At the r2SCAN meta-GGA level, Ti2W2AlC3 (titanium tungsten aluminum carbide) (P3m1) shows a lattice constant a of 3.047 Å and a lattice constant c of 23.72 Å.
According to r2SCAN meta-GGA, Ga substituting for Nb in NbSi3C4 (P3m1) (1 in 4) has a lattice constant a of 3.126 Å, a lattice constant c of 10.57 Å, a mean distance from the doped site to its 4 nearest neighbours of 2.040 Å and a change in volume per atom of -0.964 %.
At the r2SCAN meta-GGA level, ordered Hg0.5Zn0.5S0.5Se0.5 (P3m1) shows a lattice constant a of 4.086 Å, a lattice constant c of 6.738 Å, a density of 6.426 g/cm³, a mean distance to the nearest neighbour of 2.421 Å and a shortest distance between two atoms of 2.320 Å.
According to r2SCAN meta-GGA, Sn replacing As in ordered AlP0.5As0.5 (R3m) (doped with 25% tin) has a lattice constant a of 3.956 Å, a lattice constant c of 19.84 Å, a mean distance from the doped site to its 4 nearest neighbours of 2.572 Å and a change in volume per atom of 3.587 %.